Calculated properties

[r2SCAN-L] Au3In3BiSb2 (P3m1), Hg substituting for Au (next to 4 In and 4 Sb), 1 in 12 (remark: doubtful: it includes the strain energy of another functional's geometry): ΔE_sub = 0.7 eV
[r2SCAN+SOC] YRhPt (Imma, #74), Rh_Pt⁰, 36-atom cell, from the pure elements (remark: doubtful: it includes the strain energy of another functional's geometry): ΔEf = 0.6 eV
[DFT (LDA)] BiTeSe4 (P-1), sheet, 1 layer: E_vac − EF = 5.7 eV
[DD-r2SCANH] Cd2Zn4S3Se3 (Pm, #6), Hg_Zn (site 1 of 4), 1 in 8: theoretical largest eigenvalue gap in the neighborhood of the Fermi level = 2.387 eV, theoretical E_gap (HOMO-LUMO) = 2.387 eV
[PET-OMat-S (machine-learned potential)] NiSn2 (Pnma): Hill-averaged shear modulus GH = 17.46 GPa, modulus of elasticity (Hill average) = 48.03 GPa, isotropic Poisson ratio (VRH) = 0.376, longitudinal wave speed cL in a polycrystal = 3.321 km s⁻¹, vt (polycrystal) = 1.482 km s⁻¹, ΘD (elastic) = 181.5 K
[DFT (PBEsol)] Y3Sc2InN6 (Cm, #8), La_Y (site 2 of 3), 1 in 6: ΔE_sub = 1.6 eV
[PET-OMat-S (machine-learned potential)] LiScAuAl (F-43m): Hill-averaged shear modulus GH = 54.04 GPa, modulus of elasticity (Hill average) = 135.5 GPa, elastic constant C11 = 135.6 GPa, elastic constant C12 = 69.72 GPa, elastic constant C44 = 75.35 GPa, isotropic Poisson ratio (VRH) = 0.254
[HISS] TaNiGa (P-62m, #189), (10-10) surface, 21.7 Å film: near-Fermi-level density of states (DOS, window half-width ≈ 0.2 eV) = 0.424 states/eV per atom
[DFT (r2SCAN)] Ti3AlP (Cmcm, #63): near-Fermi-level density of states (DOS, window half-width ≈ 0.4 eV) = 0.775 states/eV per atom, Hill-averaged shear modulus GH = 60.73 GPa, modulus of elasticity (Hill average) = 155.9 GPa, isotropic Poisson ratio (VRH) = 0.284, longitudinal wave speed cL in a polycrystal = 7.093 km s⁻¹, vt (polycrystal) = 3.897 km s⁻¹
[r2SCAN+D3(BJ)] BaYAgSSe2 (Cmcm, #63), Y_Ag⁰, 36-atom cell (remark: doubtful: the moment doesn't fit the electron count, so bands are partly filled on this k-mesh): M_tot per cell = 1.25 Bohr magnetons, maximum atom-resolved spin moment = 0.245 Bohr magnetons
[SOGGA] CaRhAsF (P4/nmm), (100) surface, 10.0 Å film: near-Fermi-level density of states (DOS, window half-width ≈ 0.2 eV) = 0.232 states/eV per atom
[PET-OMat-S (machine-learned potential)] Ti6CSb2 (Fm-3m) (remark: without LO-TO splitting): highest-frequency Γ mode without LO–TO splitting = 566 1/cm